HSE12 predicts that a (110) film of InMnI3 (about 8 Å thick (on the ordered crystal's own axes), with Cl for the outermost I) has a total magnetic moment per atom of 1.00 μ_B/atom.
MACE-MPA-0 (machine-learned potential) predicts that orthorhombic Ni₅Mn(100) surface (Cmmm, #65) (3.5 Å film) has a surface energy γ of 2.11 J/m^2.
PBEsol predicts that orthorhombic InKS (Cmcm, #63) has a mean atomic volume of 28.9 Å3/atom.
HSE06 predicts that neutral interstitial lithium (Liᵢ) in trigonal Al₄GaIn₃N₈ (P3m1, #156) (48-atom cell) has a computed maximum bandgap in the neighbourhood of the Fermi energy of 0.611 eV and a computed highest occupied to lowest unoccupied eigenvalue gap of 0.000 eV.
HSE06+D3(BJ) gives triclinic PdNiPt₂S₈ (P-1, #2) an electronic DOS in a window of about ±0.4 eV centered on the Fermi energy of 0.170 states/eV per atom and a mixing enthalpy with respect to C2/m PtNiS₄ and C2/m PtPdS₄ of 2.302 meV atom⁻¹.
optPBE-vdW gives a neutral Ir vacancy (next to 8 Ir and 4 Ni) in RuIr6Ni (P4/mmm) (32-atom cell, from the pure elements) (remark: doubtful: it includes the strain energy of another functional's geometry) a defect formation energy of 1.87 eV.
r2SCAN+SOC predicts that the (010) surface of Mg4La2PtAg (Amm2) (8.8 Å film) has a WF of 3.24 eV.
LDA gives the neutral antimony vacancy (VSb) (site 4 of 8) in triclinic ordered In₀.₈₇₅Al₀.₁₂₅Sb (P1, #1) (32-atom cell, from the pure elements) (remark: doubtful: it includes the strain energy of another functional's geometry) a defect formation energy of 2.99 eV.
PBEsol predicts that monoclinic Sn₄Au₄Cu₃In (C2/m, #12) has an E_f of -0.09 eV per atom.
PBEsol predicts that orthorhombic Sn₂SrTe₃ (Immm, #71) has a bulk modulus B0 of 42 GPa.
SevenNet-0 (machine-learned potential) gives tetragonal AlNiSc₂(110) surface (P4/mmm, #123) (11.3 Å film) a surface energy γ of 1.19 J/m^2.
BEEF-vdW predicts that the (100) surface of Sc4SiSe3 (I4/mmm) (13.5 Å film) has an electronic DOS in a window of about ±0.2 eV centered on the Fermi energy of 0.495 states/eV per atom.